Simulation summary

We ran hybrid DFT (HSE06) on a germanium dopant on an aluminum site neighboring the nitrogen self-interstitial in aluminium nitride (charge -1, spin 1/2, about Cs symmetry, nucleus: N with 1 N at 1.47 Å, 1 Ge at 1.79 Å and 3 Al at 2.02 to 2.18 Å, part of the defect, 1.79 Å from the atom with the most spin) (remark: this charge is never the stable one) and found that its ¹⁴N HFC principal value Aii (lowest in magnitude) is -3.89 MHz, its principal component of A(¹⁴N) with the second-largest magnitude is -4.59 MHz, its largest-magnitude principal value of the ¹⁴N hyperfine tensor is -4.97 MHz and its core-polarization correction to the ¹⁴N Fermi-contact hyperfine coupling is 0.39 MHz.